## pyroxene-type BiGaO3, uniaxial strain ε = -2.4% along [001]
HSE06 results
theoretical electronic band gap: 3.1 eV

## TiNiPtAl (F-43m)
r2SCAN-L results
atomic volume: 14 Å³ per atom

## Fe4Al3Ge (Im-3m)
HSE06 results
theoretical electronic band gap: 0.0 eV

## Sc2NiGa (P4/mmm)
PBEsol results
atomic volume: 17 Å³ per atom

## TaRu2Pt (I-4m2)
MACE-MPA-0 (machine-learned potential) results
atomic volume: 15 Å³ per atom

## ordered Hg0.75Zn0.25Se0.5Te0.5 (R3m)
r2SCAN results
atomic volume: 31 Å³ per atom

## ScZrPSe (R3m)
LAK results
theoretical electronic band gap: 0.0 eV

## Cu3UO4 (I4/mmm)
r2SCAN+SOC results
maximum local spin moment: 1.202 Bohr magnetons
maximum absolute local orbital moment: 0.660 Bohr magnetons